SnSi5C4Ge2 [P3m1]
functional: AM05
D(E) averaged from about 0.4 eV below to about 0.4 eV above EF: 0.185 states/eV per atom

silicon nitride, slab model of the (0001) surface, about 7 Å thick, with P for the outermost N
functional: HSE06@PBE
ionization energy: 6.7 eV

antifluorite diiridium phosphide, (111) slab, 19.4 Å film
functional: PET-OMat-S (machine-learned potential)
surface energy per unit area: 1.9 J m⁻²

hcp technetium, (10-10) slab, 7.1 Å film
functional: DFT-PBE
work function Φ: 4.5 eV
experiment: Tc (P63/mmc): work function = 4.58 eV (polycrystal)

NiCoBa2O5 [P4/mmm]
functional: WC
volume per atom: 13 Å^3/atom

Li3AgF4 [Im-3m]
functional: SevenNet-0 (machine-learned potential)
highest Gamma-point phonon wavenumber of the calculated cell: 381.1 cm-1

AlCuCo [F-43m], (110) slab, 3.9 Å film
functional: DFT-r2SCAN
remark: doubtful
work function Φ: 4.3 eV

Y3LaO4I4 [I4mm]
functional: MACE-MPA-0+D3(BJ) (machine-learned potential)
bulk elastic modulus: 31 GPa